formula; symmetry; system; method; nearest-neighbour distance dNN of As (neighbour: Ga), charge -1 [Å]
Ga3AlP4; P-43m; interstitial As, an ordered alloy; HSE06 hybrid DFT; 2.30